First-principles data

hybrid DFT (HSE06) gives a (010)-oriented monoclinic InSeO3F surface (P21/m) (10.2 Å thick film) a surface energy of 0.30 J/m².

MACE-MPA-0 (machine-learned potential) gives a (010)-oriented monoclinic Al2Ge2O7 surface (P21/c) (9.6 Å thick film) a surface energy of 1.01 J/m².

r2SCAN+rVV10+SOC gives a (11-20)-oriented rhombohedral BaRh2Sb surface (R-3m) (4.5 Å thick film) a surface energy of 1.21 J/m².

DFT (PBEsol) gives the (11-20) surface of YNi2Ga (P63/mmc) (10.2 Å film) a surface energy of 1.73 J/m².

optB86b-vdW predicts that a (111)-oriented L12 Fe3Ni surface (Pm-3m) (6.0 Å thick film) (remark: doubtful: it includes the strain energy of another functional's geometry) has a surface energy of 2.57 J/m².

DFT (r2SCAN) gives a (10-10)-oriented hexagonal MgCuAs surface (P63mc) (10.6 Å thick film) a surface energy of 1.13 J/m².

PET-MAD-S 1.6+D3(BJ) (machine-learned potential) gives a (100)-oriented orthorhombic Sr2CdPAs surface (Cmc21) (8.7 Å thick film) a surface energy of 1.13 J/m².

MEAM (force field) predicts that a (10-10)-oriented hexagonal Pt5Ni surface (P-62m) (16.3 Å thick film) has a surface energy of 2.22 J/m².